Calculated properties

Mg9Al (space group P-6m2)
functional: r2SCAN
net magnetic moment: 0.00 μB/atom

ReMnIr2 (space group P4/mmm)
functional: r2SCAN
net magnetic moment: 0.00 μB/atom

Li8Sr3Ca3CuP3N12 (space group P21)
functional: HSE06
net magnetic moment: 0.00 μB/atom

(CH4)(S8) (space group P4/n)
functional: r²SCAN+rVV10
net magnetic moment: 0.00 μB/atom

FeAg6Al2 (space group I4/mmm)
functional: r2SCAN
net magnetic moment: 0.00 μB/atom

Zr3Si2As4 (space group Pnma)
functional: r2SCAN
net magnetic moment: 0.00 μB/atom

K2Pt (space group I4/mcm)
functional: r2SCAN
remark: the magnetic order is undecided
net magnetic moment: 0.08 μB/atom

Ca15OsO16 (space group Cmcm)
functional: r2SCAN
net magnetic moment: 0.00 μB/atom